{"formula": "VSnS2Se2", "sg": "Pm", "case": "sheet, 1 layer thick", "xc": "PBE+D3(BJ)", "mean distance to the nearest neighbour [Å]": 2.453, "height between the outermost atoms [Å]": 2.991, "lattice constant a [Å]": 3.462, "lattice constant b [Å]": 6.469}
{"formula": "HfZrSi2", "sg": "Pmn2_1", "case": "(100) slab, 3.8 Å thick film", "xc": "PBEsol", "mean distance to the nearest neighbour [Å]": 2.555, "distance between the film's outermost nuclei [Å]": 2.119, "shortest distance between two atoms [Å]": 2.414}
{"formula": "TlVC2", "sg": "R3m", "case": "(11-20) slab, 7.0 Å thick film", "xc": "PBE", "mean distance to the nearest neighbour [Å]": 1.876, "distance between the film's outermost nuclei [Å]": 6.741, "shortest distance between two atoms [Å]": 1.334}
{"formula": "Na2BiSbO4", "sg": "C2", "case": "(100) slab, 11.8 Å thick film", "xc": "PBE", "mean distance to the nearest neighbour [Å]": 2.124, "distance between the film's outermost nuclei [Å]": 10.84, "shortest distance between two atoms [Å]": 1.985}
{"formula": "dicesium trisulfide (Cs2S3)", "sg": "Cmc2_1", "case": "(100) slab, 11.7 Å thick film", "xc": "PBE", "mean distance to the nearest neighbour [Å]": 2.626, "distance between the film's outermost nuclei [Å]": 10.96, "shortest distance between two atoms [Å]": 2.078}
{"formula": "tellurium (Te)", "sg": "Pm-3m", "case": "(111) slab, 7.3 Å thick film", "xc": "PBEsol", "mean distance to the nearest neighbour [Å]": 3.000, "distance between the film's outermost nuclei [Å]": 4.741, "shortest distance between two atoms [Å]": 3.000}
{"formula": "LiAuSn", "case": "(10-10) film, ≈8 Å thick, Sn → Mg substitution at the outermost Sn sites", "xc": "PBE", "mean distance to the nearest neighbour [Å]": 2.793, "height between the outermost atoms [Å]": 7.028, "distance from a replaced site to the nearest atom of the rest of the film [Å]": 2.681}
{"formula": "SrMg2N2", "sg": "P-3m1", "case": "(11-20) slab, 5.5 Å thick film", "xc": "PBE", "mean distance to the nearest neighbour [Å]": 2.203, "distance between the film's outermost nuclei [Å]": 3.873, "shortest distance between two atoms [Å]": 2.053}
{"formula": "Mo3SSe4Te", "sg": "Cm", "case": "sheet, 1 layer", "xc": "PBE+D3(BJ)", "mean distance to the nearest neighbour [Å]": 2.505, "height between the outermost atoms [Å]": 3.596, "lattice constant a [Å]": 3.294, "lattice constant b [Å]": 17.08}
{"formula": "manganese(II) selenide (MnSe)", "sg": "Fm-3m", "case": "(001) slab, 13.1 Å thick film", "xc": "PBEsol", "remark": "not the ground state", "mean distance to the nearest neighbour [Å]": 2.583, "distance between the film's outermost nuclei [Å]": 10.70, "shortest distance between two atoms [Å]": 2.549}
{"formula": "Ga4P2AsSb", "sg": "R3m", "case": "(11-20) surface, 6.1 Å film", "xc": "r2SCAN", "mean distance to the nearest neighbour [Å]": 2.393, "distance between the film's outermost nuclei [Å]": 4.941, "shortest distance between two atoms [Å]": 2.317}
{"formula": "LiBaBi", "sg": "P-6m2", "case": "(11-20) slab, 12.1 Å thick film", "xc": "PBEsol", "mean distance to the nearest neighbour [Å]": 2.981, "distance between the film's outermost nuclei [Å]": 9.642, "shortest distance between two atoms [Å]": 2.660}
{"formula": "monoclinic GaAlO3", "sg": "C2/m", "case": "(001) slab, 5.5 Å thick film", "xc": "LDA", "mean distance to the nearest neighbour [Å]": 1.894, "distance between the film's outermost nuclei [Å]": 4.010, "shortest distance between two atoms [Å]": 1.870}
{"formula": "HfNbC2", "sg": "P-6m2", "case": "(11-20) slab, 9.6 Å thick film", "xc": "PBE", "mean distance to the nearest neighbour [Å]": 2.188, "distance between the film's outermost nuclei [Å]": 8.060, "shortest distance between two atoms [Å]": 2.078}
{"formula": "GaAlNP", "sg": "P3m1", "case": "(11-20) slab, 7.0 Å thick film", "xc": "r2SCAN", "mean distance to the nearest neighbour [Å]": 1.978, "distance between the film's outermost nuclei [Å]": 6.338, "shortest distance between two atoms [Å]": 1.797}
{"formula": "CsRb", "sg": "P4/mmm", "case": "(100) slab, 13.9 Å thick film", "xc": "PBE", "mean distance to the nearest neighbour [Å]": 5.161, "distance between the film's outermost nuclei [Å]": 11.56, "shortest distance between two atoms [Å]": 5.111}